1. As in place of one Sc atom 2.6 Å below the Al/Sc-terminated Al3Sc(111) surface, As relaxes off the site: r2SCAN+rVV10 on rescaled rev-vdW-DF2 geometries (remark: the same calculation in rev-vdW-DF2 missed its lab check on pure metals) E_subst for As replacing Sc, with μ(As) = E(AsH3, gas) − (3/2)E(H2, gas) and μ(Sc) = E(solid Sc) per atom 1.94 eV, energy change on moving the impurity to this site from an equivalent site 4.9 Å below the surface -0.74 eV
2. W in place of one Ni atom 0.2 Å below the Al/Ni-terminated NiAl(110) surface: BEEF-vdW on rescaled rev-vdW-DF2 geometries (remark: the same calculation in rev-vdW-DF2 missed its lab check on pure metals) substitution energy of W for Ni relative to solid W and ferromagnetic bulk Ni 2.48 eV, energy change on moving the impurity to this site from an equivalent site 4.2 Å below the surface 0.10 eV